Relaxed structures from a DFT study of In on Cd's site at the Cd core of the 30° Shockley partial in CdTe (F-43m)

They can include metastable forms and reference structures, such as a clean host or a free molecule. Learned potentials proposed many of the starting structures, and made any amorphous part.

The defect in the perfect supercell (Cd287InTe288, charge -1), relaxed in r2SCAN:
576
Lattice="24.0947 -22.7167 0 24.0947 22.7167 0 0 0 18.5481" pbc="T T T"
Te 24.092 -19.876 0.002
Cd 26.77 -18.931 0.002
Te 18.738 -16.087 0.002
Te 26.768 -16.091 0.002
Cd 21.416 -15.142 0.002
Cd 29.444 -15.148 0.002
Te 13.385 -12.302 0.002
Te 21.414 -12.303 0.002
Te 29.444 -12.306 0.002
Cd 16.061 -11.355 0.002
Cd 24.091 -11.357 0.002
Cd 32.118 -11.366 0.006
Te 16.061 -8.516 0.002
Te 24.091 -8.518 0.002
Cd 10.709 -7.57 0.002
Cd 18.738 -7.57 0.002
Cd 26.766 -7.572 0.002
Cd 34.782 -7.556 0.039
Te 10.708 -4.731 0.002
Te 18.739 -4.731 0.002
Te 26.768 -4.733 0.002
Te 34.793 -4.726 0
Te 42.839 -4.726 0.009
Cd 5.355 -3.786 0.002
Cd 13.385 -3.786 0.002
Cd 21.415 -3.786 0.002
Cd 29.441 -3.782 0.004
Cd 37.458 -3.771 0.038
Te 5.353 -0.946 0.002
Te 13.385 -0.946 0.002
Te 21.417 -0.947 0.002
Te 29.446 -0.945 0.002
Te 45.511 -0.943 0.001
Cd 0.002 0.003 0.002
Cd 8.03 -0.001 0.002
Cd 16.062 -0.002 0.002
Cd 24.093 -0.001 0.002
Cd 32.12 0.005 0.004
Cd 40.161 0.01 0.006
Te 8.029 2.839 0.002
Te 16.063 2.839 0.002
Te 24.096 2.838 0.002
Te 32.125 2.842 0.002
Te 40.157 2.845 0.001
Cd 10.706 3.782 0.002
Cd 18.741 3.781 0.002
Cd 26.772 3.785 0.002
Cd 34.801 3.791 0.002
Cd 42.835 3.792 0.002
Te 10.704 6.624 0.001
Te 18.743 6.624 0.003
Te 26.774 6.624 0.002
Te 34.803 6.629 0.001
Cd 13.383 7.555 0.004
Cd 21.423 7.564 0.001
Cd 29.451 7.573 0.002
Cd 37.479 7.577 0.002
Te 13.38 10.404 0.009
Te 21.425 10.406 0.003
Te 29.451 10.412 0.002
Cd 24.104 11.356 0.001
Cd 32.128 11.36 0.002
Te 16.069 14.192 0.01
Te 24.097 14.196 0.003
Te 32.126 14.199 0.002
Cd 26.776 15.145 0.002
Te 26.772 17.984 0.001
Cd 21.432 18.938 0.003
Cd 22.756 -18.927 2.32
Te 22.753 -16.089 2.32
Te 30.783 -16.093 2.32
Cd 17.4 -15.14 2.32
Cd 25.43 -15.144 2.32
Te 17.399 -12.302 2.32
Te 25.429 -12.305 2.32
Te 33.458 -12.31 2.323
Cd 12.047 -11.355 2.32
Cd 20.076 -11.356 2.32
Cd 28.105 -11.359 2.321
Te 12.046 -8.517 2.32
Te 20.076 -8.517 2.32
Te 28.108 -8.52 2.319
Te 36.137 -8.528 2.326
Cd 14.723 -7.57 2.32
Cd 22.753 -7.571 2.32
Cd 30.783 -7.573 2.319
Te 6.692 -4.732 2.32
Te 14.723 -4.731 2.32
Te 22.754 -4.732 2.321
Te 30.784 -4.734 2.319
Te 38.825 -4.726 2.326
Cd 9.37 -3.786 2.32
Cd 17.4 -3.786 2.32
Cd 25.43 -3.786 2.321
Cd 33.454 -3.779 2.328
Cd 41.506 -3.772 2.331
Te 1.338 -0.946 2.32
Te 9.369 -0.946 2.32
Te 17.401 -0.946 2.32
Te 25.432 -0.947 2.32
Te 33.464 -0.943 2.319
Te 41.498 -0.939 2.322
Cd 4.016 0 2.32
Cd 12.046 -0.001 2.32
Cd 20.078 -0.002 2.32
Cd 28.108 0.001 2.321
Cd 36.141 0.005 2.319
Cd 44.179 0.007 2.322
Te 4.013 2.839 2.32
Te 12.046 2.839 2.32
Te 20.08 2.838 2.321
Te 28.111 2.839 2.32
Te 36.142 2.842 2.319
Te 44.172 2.844 2.32
Cd 6.69 3.783 2.321
Cd 14.724 3.781 2.321
Cd 22.757 3.783 2.32
Cd 30.786 3.788 2.321
Cd 38.818 3.793 2.321
Te 14.726 6.624 2.321
Te 22.759 6.623 2.321
Te 30.788 6.626 2.32
Te 38.818 6.63 2.32
Cd 9.365 7.563 2.322
Cd 17.403 7.568 2.32
Cd 25.436 7.57 2.32
Cd 33.465 7.575 2.32
Te 17.404 10.415 2.321
Te 25.437 10.41 2.321
Te 33.465 10.414 2.32
Cd 12.037 11.344 2.332
Cd 20.088 11.351 2.319
Cd 28.114 11.358 2.32
Te 20.077 14.194 2.321
Te 28.111 14.197 2.32
Cd 22.76 15.144 2.32
Cd 30.789 15.146 2.32
Te 22.758 17.983 2.321
Cd 25.438 18.932 2.32
Cd 38.796 -7.556 2.353
Te 24.093 -19.875 4.639
Cd 26.771 -18.93 4.639
Te 18.738 -16.087 4.639
Te 26.768 -16.091 4.639
Cd 21.415 -15.142 4.639
Cd 29.445 -15.147 4.639
Te 13.385 -12.302 4.639
Te 21.414 -12.303 4.639
Te 29.444 -12.306 4.639
Cd 16.061 -11.355 4.639
Cd 24.091 -11.357 4.639
Cd 32.118 -11.362 4.642
Te 16.061 -8.516 4.639
Te 24.093 -8.518 4.638
Te 32.122 -8.521 4.638
Cd 10.708 -7.571 4.639
Cd 18.738 -7.571 4.639
Cd 26.768 -7.572 4.638
Cd 34.794 -7.571 4.647
Te 10.708 -4.731 4.639
Te 18.739 -4.731 4.639
Te 26.77 -4.733 4.638
Te 34.803 -4.733 4.638
Te 42.84 -4.731 4.641
Cd 5.356 -3.786 4.639
Cd 13.385 -3.786 4.639
Cd 21.415 -3.786 4.639
Cd 29.445 -3.785 4.639
Cd 37.476 -3.779 4.647
Te 5.353 -0.947 4.639
Te 13.385 -0.946 4.639
Te 21.417 -0.947 4.639
Te 29.449 -0.947 4.638
Te 37.481 -0.943 4.638
Te 45.513 -0.943 4.639
Cd 0.003 0.003 4.639
Cd 8.031 -0.002 4.639
Cd 16.062 -0.002 4.639
Cd 24.093 -0.001 4.639
Cd 32.124 0.003 4.639
Cd 40.157 0.008 4.641
Te 8.029 2.839 4.639
Te 16.064 2.838 4.638
Te 24.096 2.838 4.639
Te 32.127 2.841 4.638
Te 40.157 2.845 4.638
Cd 10.707 3.78 4.639
Cd 18.741 3.783 4.638
Cd 26.772 3.785 4.639
Cd 34.803 3.789 4.638
Cd 42.835 3.792 4.639
Te 10.706 6.622 4.639
Te 18.742 6.625 4.638
Te 26.774 6.624 4.639
Te 34.803 6.627 4.638
Cd 13.383 7.562 4.64
Cd 21.421 7.568 4.638
Cd 29.45 7.573 4.639
Cd 37.479 7.577 4.638
Te 13.385 10.406 4.641
Te 21.421 10.409 4.639
Te 29.451 10.412 4.639
Cd 16.06 11.35 4.642
Cd 24.1 11.357 4.638
Cd 32.127 11.36 4.639
Te 16.069 14.193 4.636
Te 24.096 14.196 4.638
Te 32.126 14.199 4.639
Cd 18.747 15.149 4.642
Cd 26.775 15.145 4.638
Te 26.773 17.984 4.638
Cd 21.425 18.936 4.64
Cd 22.756 -18.927 6.957
Te 22.753 -16.089 6.957
Te 30.784 -16.093 6.957
Cd 17.4 -15.14 6.957
Cd 25.43 -15.144 6.957
Te 17.399 -12.302 6.957
Te 25.429 -12.304 6.957
Te 33.461 -12.309 6.957
Cd 12.047 -11.355 6.957
Cd 20.076 -11.356 6.957
Cd 28.105 -11.359 6.957
Te 12.046 -8.517 6.957
Te 20.077 -8.517 6.957
Te 28.107 -8.519 6.957
Te 36.144 -8.523 6.956
Cd 14.723 -7.57 6.957
Cd 22.753 -7.571 6.957
Cd 30.782 -7.573 6.956
Cd 38.82 -7.573 6.956
Te 6.693 -4.732 6.957
Te 14.723 -4.731 6.957
Te 22.755 -4.732 6.957
Te 30.787 -4.734 6.957
Te 38.823 -4.734 6.956
Cd 9.37 -3.786 6.957
Cd 17.4 -3.786 6.957
Cd 25.43 -3.786 6.957
Cd 33.461 -3.784 6.955
Cd 41.498 -3.778 6.956
Te 1.339 -0.946 6.957
Te 9.369 -0.947 6.957
Te 17.401 -0.946 6.957
Te 25.433 -0.947 6.957
Te 33.465 -0.946 6.957
Te 41.498 -0.942 6.956
Cd 4.017 0 6.957
Cd 12.046 -0.003 6.957
Cd 20.078 0 6.957
Cd 28.109 0 6.956
Cd 36.14 0.005 6.956
Cd 44.176 0.006 6.957
Te 4.013 2.84 6.957
Te 12.046 2.838 6.957
Te 20.079 2.839 6.957
Te 28.111 2.838 6.957
Te 36.142 2.842 6.957
Te 44.172 2.844 6.957
Cd 6.691 3.783 6.957
Cd 14.724 3.78 6.957
Cd 22.757 3.784 6.957
Cd 30.787 3.787 6.956
Cd 38.818 3.792 6.957
Te 14.725 6.622 6.957
Te 22.759 6.624 6.957
Te 30.789 6.626 6.957
Te 38.818 6.63 6.957
Cd 9.365 7.566 6.957
Cd 17.403 7.566 6.956
Cd 25.436 7.571 6.957
Cd 33.465 7.574 6.957
Te 17.404 10.409 6.956
Te 25.436 10.41 6.956
Te 33.465 10.413 6.957
Cd 12.04 11.353 6.956
Cd 20.083 11.355 6.956
Cd 28.113 11.359 6.957
Te 20.082 14.196 6.956
Te 28.111 14.198 6.957
Cd 22.762 15.145 6.956
Cd 30.788 15.145 6.957
Te 22.759 17.984 6.956
Cd 25.438 18.932 6.957
Te 24.093 -19.875 9.276
Cd 26.771 -18.93 9.276
Te 18.738 -16.087 9.276
Te 26.768 -16.091 9.276
Cd 21.416 -15.142 9.275
Cd 29.445 -15.147 9.275
Te 13.385 -12.302 9.276
Te 21.414 -12.303 9.276
Te 29.444 -12.306 9.275
Cd 16.061 -11.355 9.275
Cd 24.091 -11.357 9.275
Cd 32.118 -11.361 9.272
Te 16.061 -8.516 9.276
Te 24.092 -8.518 9.276
Te 32.123 -8.521 9.275
Cd 10.708 -7.571 9.275
Cd 18.738 -7.571 9.275
Cd 26.768 -7.572 9.275
Cd 34.794 -7.571 9.264
Te 10.708 -4.732 9.276
Te 18.739 -4.731 9.276
Te 26.77 -4.733 9.275
Te 34.803 -4.733 9.275
Te 42.84 -4.73 9.271
Cd 5.356 -3.786 9.275
Cd 13.385 -3.786 9.276
Cd 21.415 -3.786 9.275
Cd 29.445 -3.785 9.274
Cd 37.475 -3.778 9.264
Te 5.353 -0.947 9.276
Te 13.385 -0.946 9.276
Te 21.417 -0.947 9.275
Te 29.449 -0.947 9.275
Te 37.481 -0.943 9.275
Te 45.513 -0.943 9.274
Cd 0.003 0.003 9.275
Cd 8.031 -0.002 9.276
Cd 16.062 -0.002 9.275
Cd 24.093 -0.001 9.274
Cd 32.123 0.003 9.274
Cd 40.157 0.009 9.271
Te 8.029 2.839 9.276
Te 16.064 2.838 9.275
Te 24.096 2.838 9.275
Te 32.126 2.84 9.275
Te 40.157 2.845 9.275
Cd 10.707 3.781 9.275
Cd 18.74 3.784 9.275
Cd 26.772 3.785 9.274
Cd 34.803 3.789 9.275
Cd 42.835 3.792 9.275
Te 10.706 6.622 9.275
Te 18.742 6.625 9.275
Te 26.774 6.624 9.275
Te 34.803 6.627 9.275
Cd 13.383 7.562 9.273
Cd 21.42 7.568 9.274
Cd 29.45 7.573 9.275
Cd 37.479 7.577 9.275
Te 13.385 10.405 9.271
Te 21.421 10.409 9.273
Te 29.451 10.412 9.275
Cd 16.06 11.351 9.27
Cd 24.099 11.357 9.274
Cd 32.127 11.36 9.275
Te 16.069 14.193 9.275
Te 24.095 14.196 9.275
Te 32.126 14.199 9.275
Cd 18.746 15.149 9.27
Cd 26.774 15.145 9.275
Te 26.772 17.984 9.275
Cd 21.425 18.936 9.273
Cd 22.756 -18.927 11.594
Te 22.753 -16.089 11.594
Te 30.783 -16.093 11.594
Cd 17.4 -15.14 11.594
Cd 25.43 -15.144 11.594
Te 17.399 -12.301 11.594
Te 25.429 -12.305 11.594
Te 33.458 -12.31 11.591
Cd 12.047 -11.355 11.594
Cd 20.076 -11.356 11.594
Cd 28.104 -11.359 11.593
Te 12.046 -8.517 11.594
Te 20.076 -8.517 11.594
Te 28.108 -8.52 11.595
Te 36.138 -8.528 11.586
Cd 14.723 -7.57 11.594
Cd 22.753 -7.571 11.593
Cd 30.782 -7.573 11.592
Cd 38.797 -7.557 11.559
Te 6.692 -4.732 11.594
Te 14.723 -4.731 11.595
Te 22.754 -4.732 11.594
Te 30.784 -4.734 11.594
Te 38.825 -4.726 11.586
Cd 9.37 -3.786 11.594
Cd 17.4 -3.786 11.594
Cd 25.43 -3.786 11.593
Cd 33.454 -3.779 11.584
Cd 41.505 -3.772 11.58
Te 1.337 -0.946 11.594
Te 9.369 -0.946 11.595
Te 17.401 -0.946 11.594
Te 25.432 -0.947 11.594
Te 33.464 -0.944 11.594
Te 41.498 -0.939 11.591
Cd 4.016 0 11.594
Cd 12.046 -0.001 11.594
Cd 20.078 -0.002 11.594
Cd 28.107 0.001 11.592
Cd 36.14 0.005 11.593
Cd 44.179 0.007 11.592
Te 4.013 2.84 11.594
Te 12.046 2.839 11.594
Te 20.08 2.838 11.593
Te 28.111 2.839 11.593
Te 36.142 2.842 11.595
Te 44.172 2.844 11.594
Cd 6.69 3.783 11.594
Cd 14.724 3.781 11.593
Cd 22.757 3.783 11.593
Cd 30.786 3.788 11.592
Cd 38.818 3.793 11.593
Te 14.726 6.623 11.592
Te 22.759 6.623 11.592
Te 30.788 6.626 11.594
Te 38.818 6.63 11.594
Cd 9.365 7.564 11.592
Cd 17.403 7.568 11.593
Cd 25.436 7.57 11.593
Cd 33.465 7.575 11.593
Te 17.405 10.414 11.59
Te 25.437 10.41 11.592
Te 33.465 10.413 11.594
Cd 12.037 11.344 11.58
Cd 20.089 11.351 11.593
Cd 28.114 11.358 11.593
Te 20.077 14.193 11.59
Te 28.112 14.197 11.593
Cd 22.76 15.144 11.593
Cd 30.789 15.146 11.594
Te 22.758 17.983 11.591
Cd 25.438 18.932 11.593
Te 24.092 -19.875 13.913
Cd 26.77 -18.931 13.913
Te 18.738 -16.087 13.913
Te 26.767 -16.091 13.913
Cd 21.415 -15.141 13.913
Cd 29.444 -15.148 13.912
Te 13.385 -12.302 13.913
Te 21.414 -12.303 13.913
Te 29.443 -12.306 13.912
Cd 16.061 -11.355 13.912
Cd 24.091 -11.357 13.913
Cd 32.118 -11.365 13.906
Te 16.061 -8.516 13.913
Te 24.091 -8.518 13.913
Te 32.123 -8.523 13.916
Cd 10.708 -7.57 13.913
Cd 18.738 -7.57 13.912
Cd 26.766 -7.572 13.911
Cd 34.784 -7.556 13.874
Te 10.708 -4.731 13.913
Te 18.739 -4.731 13.913
Te 26.768 -4.733 13.912
Te 34.794 -4.726 13.913
Te 42.839 -4.726 13.903
Cd 5.355 -3.786 13.913
Cd 13.385 -3.786 13.913
Cd 21.415 -3.786 13.912
Cd 29.441 -3.782 13.909
Cd 37.458 -3.773 13.873
Te 5.353 -0.946 13.913
Te 13.385 -0.946 13.913
Te 21.417 -0.946 13.913
Te 29.446 -0.945 13.912
Te 37.483 -0.943 13.917
Te 45.511 -0.942 13.912
Cd 0.002 0.003 13.912
Cd 8.03 -0.001 13.913
Cd 16.062 -0.002 13.913
Cd 24.093 -0.001 13.912
Cd 32.12 0.006 13.909
Cd 40.161 0.01 13.906
Te 8.029 2.839 13.913
Te 16.063 2.839 13.912
Te 24.096 2.838 13.912
Te 32.125 2.842 13.912
Te 40.157 2.845 13.912
Cd 10.706 3.782 13.912
Cd 18.741 3.781 13.911
Cd 26.772 3.785 13.911
Cd 34.801 3.791 13.911
Cd 42.835 3.792 13.912
Te 10.704 6.624 13.913
Te 18.743 6.623 13.91
Te 26.774 6.624 13.912
Te 34.803 6.629 13.912
Cd 13.383 7.554 13.91
Cd 21.423 7.564 13.911
Cd 29.45 7.573 13.912
Cd 37.479 7.577 13.912
Te 13.381 10.404 13.903
Te 21.425 10.406 13.909
Te 29.451 10.412 13.912
Cd 16.061 11.311 13.915
Cd 24.104 11.356 13.911
Cd 32.127 11.36 13.912
Te 16.071 14.192 13.901
Te 24.097 14.196 13.91
Te 32.126 14.199 13.913
Cd 26.777 15.145 13.912
Cd 18.784 15.161 13.915
Te 26.772 17.984 13.912
Cd 21.433 18.938 13.909
Cd 22.754 -18.928 16.231
Te 22.752 -16.09 16.231
Te 30.784 -16.09 16.231
Cd 17.4 -15.14 16.231
Cd 25.43 -15.144 16.231
Te 17.399 -12.302 16.231
Te 25.429 -12.305 16.231
Te 33.459 -12.301 16.231
Cd 12.047 -11.355 16.231
Cd 20.076 -11.356 16.231
Cd 28.104 -11.36 16.231
Te 12.046 -8.517 16.231
Te 20.076 -8.517 16.231
Te 28.105 -8.519 16.231
Te 36.127 -8.526 16.231
Cd 14.723 -7.57 16.231
Cd 22.752 -7.571 16.231
Cd 30.776 -7.568 16.23
In 38.818 -7.57 16.227
Te 6.692 -4.732 16.231
Te 14.723 -4.731 16.231
Te 22.754 -4.732 16.231
Te 30.78 -4.731 16.231
Te 38.819 -4.714 16.23
Cd 9.37 -3.786 16.231
Cd 17.4 -3.786 16.231
Cd 25.429 -3.785 16.231
Cd 33.446 -3.773 16.229
Cd 41.542 -3.772 16.229
Te 1.337 -0.946 16.231
Te 9.369 -0.946 16.231
Te 17.401 -0.946 16.231
Te 25.432 -0.947 16.231
Te 33.46 -0.94 16.231
Te 41.49 -0.942 16.23
Cd 4.016 0 16.231
Cd 12.046 -0.001 16.231
Cd 20.078 -0.001 16.231
Cd 28.107 0.002 16.23
Cd 36.133 0.009 16.229
Cd 44.174 0.005 16.231
Te 4.013 2.84 16.231
Te 12.046 2.839 16.231
Te 20.079 2.839 16.231
Te 28.11 2.84 16.231
Te 36.141 2.844 16.231
Te 44.17 2.842 16.231
Cd 6.69 3.785 16.231
Cd 14.724 3.78 16.231
Cd 22.757 3.782 16.231
Cd 30.786 3.789 16.23
Cd 38.818 3.793 16.231
Te 14.724 6.624 16.231
Te 22.76 6.622 16.231
Te 30.788 6.627 16.231
Te 38.818 6.63 16.231
Cd 9.366 7.569 16.231
Cd 17.405 7.554 16.23
Cd 25.437 7.57 16.231
Cd 33.464 7.576 16.231
Te 17.413 10.404 16.23
Te 25.438 10.409 16.231
Te 33.465 10.414 16.231
Cd 12.05 11.31 16.229
Cd 20.098 11.345 16.23
Cd 28.115 11.359 16.231
Te 20.089 14.189 16.23
Te 28.111 14.198 16.231
Cd 22.773 15.147 16.23
Cd 30.789 15.146 16.231
Te 22.757 17.984 16.231
Cd 25.438 18.933 16.231
Te 32.123 -8.523 18.544
Te 37.483 -0.942 18.544
Cd 16.061 11.311 18.543
Cd 18.783 15.161 18.543
